Q: What does r²SCAN give for Hf<sub>2</sub>ZrCN<sub>2</sub> in P4/nmm?
A: The energy of formation is -1.68 eV per atom.

Q: What does r²SCAN give for LiLa<sub>3</sub>Mg<sub>2</sub>Ag<sub>3</sub>As<sub>6</sub> in Cm?
A: The energy of formation is -0.98 eV per atom.

Q: What does r2SCAN+rVV10 give for InNbMoO7 in P-3?
A: The energy of formation is -2.29 eV per atom.

Task: estimate the r2SCAN+rVV10 result for CuTaW<sub>3</sub>Se<sub>2</sub>S<sub>6</sub> in P6<sub>3</sub>mc.
Answer: energy of formation -0.83 eV per atom

Task: estimate the r²SCAN result for Hf<sub>3</sub>TiSi<sub>4</sub>O<sub>16</sub> in P-4m2.
Answer: energy of formation -3.34 eV per atom

Q: What does PBEsol give for Ba<sub>3</sub>NiNb<sub>2</sub>O<sub>9</sub> in P6<sub>3</sub>/mmc?
A: The energy of formation is -2.70 eV per atom.

Task: estimate the r²SCAN result for AlTaO<sub>4</sub> in P3<sub>1</sub>21.
Answer: energy of formation -3.06 eV per atom

Q: What does r²SCAN give for Ta<sub>5</sub>AlC<sub>6</sub> in C2/m?
A: The energy of formation is -0.56 eV per atom.

Task: estimate the r²SCAN result for SrZrSiO<sub>5</sub> in C2/c (spin-paired calculation).
Answer: energy of formation -3.43 eV per atom

Task: estimate the r²SCAN result for CsCu<sub>5</sub>AuP<sub>2</sub> in P4/mmm.
Answer: energy of formation -0.16 eV per atom

Task: estimate the r²SCAN result for Li<sub>3</sub>PtCu<sub>5</sub>Sn<sub>3</sub> in Cmc2<sub>1</sub>.
Answer: energy of formation -0.27 eV per atom

Q: What does r2SCAN+rVV10 give for NaBa<sub>2</sub>La<sub>5</sub>Zn<sub>18</sub>Si<sub>6</sub> in P4/mmm?
A: The energy of formation is -0.39 eV per atom.